When MeSO3H adsorbed on amorphous SiO2 with 2.1 OSiMe3 and 2.1 OH per nm² (molecular adsorbate, areal density 0.69 nm⁻²) is calculated with r2SCAN+rVV10 (remark: distant slab atoms move, so it may depend on the cell's size; one small patch, and a learned potential made the glass; the surface is metastable, as it has a lower form), the d_min(H···O) of O-H···O hydrogen bonds, adsorbate H to acceptor is 1.70 Å, the maximum change in S–O bond length upon adsorption is -0.033 Å and the maximum change in O–H bond length upon adsorption is 0.027 Å.